Relaxed structures from a DFT study of In on Sn's site next to Y on Sn's site in SnO (P4/nmm)

They can include metastable forms, forms that only their symmetry keeps from distorting, and reference structures, such as a clean host or a free molecule. Many lattices were held, and may come from another functional. Learned potentials proposed many of the starting structures, and made any amorphous part.

A supercell with the defect (1 In, 60 O, 58 Sn and 1 Y atoms), relaxed in r2SCAN:
120
Lattice="-3.8079 -7.6159 9.8774 7.6159 3.8079 9.8774 -7.6159 11.4238 0" pbc="T T T"
Sn -2.865 4.758 1.129
Sn -6.657 8.61 1.138
Sn -0.965 -0.958 3.796
Sn -4.772 2.871 3.779
Sn -0.958 2.857 3.778
Sn -4.762 6.677 3.788
Sn -0.941 6.66 3.789
Sn -4.745 10.489 3.842
O 0.948 -0.944 4.943
O -0.974 0.947 4.933
O -4.765 0.956 4.922
O -2.866 2.867 4.927
O -4.764 4.775 4.943
O -0.945 4.758 4.946
O -2.847 6.659 4.93
O -0.945 8.561 4.94
O -0.95 -2.843 4.973
O -2.872 -0.955 4.955
O 2.842 0.966 5.047
O 0.931 2.842 4.96
O -6.656 6.694 4.961
O -4.742 8.579 4.962
O -2.823 10.467 5.042
Sn -2.863 -2.857 6.116
Sn -2.875 0.957 6.088
Sn 0.907 0.953 6.117
Sn -6.654 4.772 6.113
Sn -2.858 4.759 6.088
Sn 0.943 4.758 6.109
Sn -2.839 8.537 6.114
Sn -6.659 8.579 6.109
Y -2.807 12.43 6.085
In -1.069 14.189 8.637
Sn -4.754 -0.968 8.715
Sn -0.974 -0.961 8.706
Sn -0.948 2.846 8.704
Sn -8.568 2.853 8.696
Sn -4.768 2.862 8.713
Sn -8.577 6.65 8.708
Sn -4.756 6.656 8.702
Sn -0.939 6.671 8.703
Sn 2.833 6.689 8.691
Sn 2.914 2.797 8.804
Sn -4.716 10.504 8.793
Sn -1.018 10.566 8.802
O -2.856 -4.785 9.849
O 0.965 -0.96 9.83
O -8.529 0.942 9.841
O -10.466 2.827 9.8
O 0.993 2.82 9.85
O 2.843 4.763 9.798
O 6.611 4.768 9.833
O 4.719 6.699 9.822
O -4.744 8.578 9.849
O -0.966 8.624 9.823
O 0.929 10.527 9.806
O -4.751 -2.878 9.869
O -0.959 -2.859 9.864
O -6.645 -0.968 9.859
O -2.864 -0.959 9.888
O -0.962 0.946 9.864
O -4.759 0.951 9.854
O -6.653 2.863 9.882
O -2.858 2.861 9.859
O -0.926 4.737 9.861
O -8.563 4.754 9.856
O -4.754 4.772 9.869
O -6.66 6.673 9.86
O -2.829 6.656 9.852
O 0.936 6.689 9.894
O 2.826 8.607 9.867
O 2.85 0.911 9.983
O -2.881 10.47 9.996
O 4.662 2.842 10.061
O -0.994 12.33 10.059
Sn -2.908 -6.72 10.961
Sn -2.865 -2.887 11.02
Sn 0.945 -2.862 11.003
Sn -6.66 0.946 11.011
Sn 0.927 0.935 11.041
Sn -2.867 0.951 11.018
Sn -6.671 4.761 11.022
Sn -2.844 4.755 11.011
Sn 0.969 4.758 11.003
Sn 4.761 4.783 11.019
Sn -2.846 8.544 11.039
Sn 0.941 8.617 11.001
Sn 4.757 0.968 11.188
Sn -0.974 -4.758 13.699
Sn -0.975 -0.953 13.665
Sn 2.869 -0.954 13.674
Sn 2.855 2.846 13.663
Sn -4.751 2.858 13.694
Sn -0.948 2.853 13.659
Sn -4.733 6.702 13.689
Sn -0.923 6.682 13.666
Sn -0.946 10.487 13.685
O -0.982 -2.856 14.817
O 0.937 -0.952 14.791
O 2.856 0.935 14.823
O -0.966 0.953 14.823
O 0.956 2.842 14.818
O -2.851 2.864 14.816
O -4.712 4.791 14.848
O -0.929 4.76 14.799
O -2.818 6.685 14.817
O 0.959 6.673 14.843
O -0.928 8.583 14.827
O -2.842 10.471 14.841
O 0.951 -4.705 14.851
O 2.868 -2.839 14.858
O -2.862 -0.948 14.853
Sn 0.946 -2.816 15.994
Sn 0.948 0.946 15.969
Sn -2.854 0.962 15.982
Sn -2.809 4.779 15.982
Sn 0.961 4.756 15.973
Sn -2.836 8.571 15.996
Sn 2.842 -0.972 18.572
Sn -0.947 2.871 18.565

A supercell with the defect (60 O, 59 Sn and 1 Y atoms, charge +1), relaxed in r2SCAN:
120
Lattice="-3.8079 -7.6159 9.8774 7.6159 3.8079 9.8774 -7.6159 11.4238 0" pbc="T T T"
Sn -6.655 8.556 1.119
Sn -2.864 4.775 1.156
Sn -0.962 -0.954 3.791
Sn -4.746 2.86 3.799
Sn -0.954 2.856 3.801
Sn -4.752 6.663 3.793
Sn -0.933 6.65 3.805
Sn -4.756 10.471 3.816
O -0.967 -2.873 4.949
O 0.95 -0.95 4.947
O -0.956 0.949 4.944
O -4.749 4.764 4.945
O -6.671 6.65 4.944
O -2.85 6.668 4.944
O -2.857 -0.953 4.955
O -4.752 0.957 4.961
O 0.949 2.847 4.963
O -2.849 2.86 4.958
O -0.945 4.76 4.961
O -0.923 8.546 4.973
O -4.754 8.574 4.954
O -2.822 10.488 4.973
O -4.724 12.378 4.999
Sn -2.794 12.407 6.02
Sn -2.866 -2.844 6.122
Sn 0.937 0.943 6.121
Sn -2.849 0.953 6.111
Sn 0.958 4.744 6.126
Sn -6.647 4.761 6.119
Sn -2.85 4.764 6.108
Sn -6.669 8.562 6.099
Sn -2.845 8.553 6.116
Sn -0.956 -0.953 8.706
Sn -4.751 -0.942 8.729
Sn -8.523 2.856 8.712
Sn -4.741 2.852 8.728
Sn -0.958 2.865 8.724
Sn 2.805 2.852 8.717
Sn -8.567 6.662 8.709
Sn -4.757 6.661 8.701
Sn -0.949 6.669 8.724
Sn 2.858 6.669 8.715
Sn -0.945 10.423 8.708
Sn -4.778 10.471 8.709
Y -0.957 14.277 8.752
O 4.729 2.845 9.817
O -10.449 2.858 9.812
O 6.654 4.789 9.807
O -4.771 8.574 9.847
O 2.864 8.576 9.848
O -2.863 10.463 9.848
O -0.948 12.34 9.807
O -2.859 -4.753 9.863
O -0.946 -2.87 9.855
O -4.762 -2.842 9.895
O -2.843 -0.958 9.877
O 0.943 -0.955 9.868
O -6.668 -0.941 9.867
O -4.744 0.948 9.893
O 2.833 0.946 9.877
O -8.562 0.958 9.872
O -0.952 0.951 9.856
O -6.651 2.853 9.883
O -2.846 2.86 9.891
O 0.939 2.864 9.893
O -8.558 4.761 9.871
O -4.752 4.761 9.865
O -0.953 4.779 9.879
O 2.85 4.759 9.867
O -6.662 6.658 9.851
O -2.862 6.675 9.866
O 0.967 6.673 9.868
O 4.754 6.677 9.882
O -0.949 8.564 9.899
O 0.962 10.464 9.866
Sn -2.851 -6.654 10.997
Sn -2.843 -2.854 11.032
Sn 0.949 -2.864 11.008
Sn -6.656 0.949 11.038
Sn -2.838 0.946 11.036
Sn 0.933 0.946 11.032
Sn 4.746 0.933 10.996
Sn -6.651 4.766 11.02
Sn -2.855 4.773 11.027
Sn 0.952 4.773 11.035
Sn 4.748 4.769 11.002
Sn -2.873 8.568 11.019
Sn 0.971 8.569 11.031
Sn -4.764 6.657 13.498
Sn -0.979 -4.778 13.659
Sn -0.935 -0.967 13.697
Sn 2.835 -0.91 13.662
Sn -4.738 2.81 13.655
Sn -0.957 2.881 13.697
Sn 2.85 2.875 13.685
Sn -0.928 6.676 13.66
Sn -0.967 10.46 13.696
O -4.75 4.762 14.685
O -6.638 6.64 14.697
O -2.891 6.676 14.694
O -4.78 8.556 14.678
O -2.82 -0.982 14.839
O -0.945 0.958 14.812
O 2.833 0.977 14.85
O 0.931 2.896 14.837
O 0.963 6.674 14.829
O -0.901 -2.903 14.864
O 0.965 -0.981 14.896
O 4.717 -0.981 14.862
O -2.862 2.888 14.884
O -0.997 4.809 14.877
O -0.996 8.552 14.883
Sn 1.008 -2.925 15.903
Sn -2.915 4.822 15.904
Sn -2.929 8.52 15.898
Sn -2.837 0.938 16.001
Sn 0.943 0.976 16.004
Sn 0.96 4.782 16.003
Sn 2.847 -0.903 18.594
Sn -0.943 2.863 18.588
